Formula & Space group & Case & Functional & Remark & Specific surface energy [J/m²] \\
\hline
Ti$_2$TcFe & P4/mmm & (103) face & r2SCAN & - & 2.71 \\
SrPoO$_3$ & Pna2$_1$ & (001) face & r2SCAN & may be polar & 0.59 \\
Heusler Pd$_2$HfAl & Fm-3m & (110) face & r2SCAN & - & 1.59 \\
Sb$_7$Te & R-3m & (01-15) face & r²SCAN+rVV10 & - & 0.37 \\
Sr$_2$HfO$_4$ & Pbca & (010) face & r2SCAN & - & 1.08 \\
Ba$_3$Pt$_7$Au$_8$ & P-62m & (11-21) face & r2SCAN & - & 1.23 \\
Cu$_2$HgSiSeS$_3$ & Cm & (11-1) face & r2SCAN & - & 0.43 \\
LaNbO$_4$ & P2$_1$/c & (012) face & r²SCAN+rVV10 & - & 1.06 \\
Ba5Bi3 & P63/mcm & (0001) surface & r²SCAN+rVV10 & may be polar & 0.54 \\
HgZn4S5 & I-4 & (120) surface & r2SCAN & - & 0.47 \\
BaCa$_4$Cu$_2$N$_4$ & P4/ncc & (100) face & r2SCAN & may be polar & 0.82 \\
ZrRuBeSi & F-43m & (210) face & PBEsol & may be polar & 1.75 \\
Tl$_2$Co$_2$O$_7$ & Fd-3m & (100) face & r2SCAN & - & 1.14 \\
tetragonal spinel FeCr$_2$O$_4$ & - & (103) face & r2SCAN & - & 1.55 \\
Pt$_5$SnSi & P4/mmm & (001) face & r2SCAN & - & 1.68 \\
monoclinic NbO(PO$_4$) & P2$_1$/c & (001) face & r2SCAN & - & 1.07 \\